First-principles data

crystal	symmetry	case	functional	result
monoclinic CaBeAs2 (calcium beryllium arsenide)	P21/m	-	DFT (r2SCAN)	density 4.31 g/cm³; energy above competing phases 14 meV/atom; cohesive energy 3.70 eV/atom; states at Fermi level 0.02 per eV per atom
rhombohedral intermetallic Ca3Be2Al7	R-3m	-	DFT (PBEsol)	volume 18 Å³ per atom
tetragonal CsRbS (cesium rubidium sulfide)	P4/nmm	-	r²SCAN+rVV10	net magnetic moment 0.0 μB per atom
orthorhombic O7P4S	Pmn21	-	r²SCAN+rVV10	density 2.67 g/cm³; cohesive energy 4.82 eV/atom
BaHgTeSe	Cmc21	-	vdW-DF-cx	formation energy -1.1 eV per atom
tetragonal GeS4Zn2	I-4	temperature: 300, doping: 19	a relaxation time of 10 fs in r²SCAN	peak power factor with electrons at 300 K for 10 fs 4.8 μW/(cm K²); peak power factor with holes at 300 K for 10 fs 28.3 μW/(cm K²)
Ba2Y5Mg6	I4/mmm	-	DFT (PBEsol)	lowest optical vibration at Γ 26 cm⁻¹; highest vibration at Γ, without the longitudinal shift 224 cm⁻¹; frequency of Ba in step with its own copies 53 cm⁻¹
Hf2Pd	I4/mmm	-	DFT (r2SCAN)	formation energy -0.5 eV per atom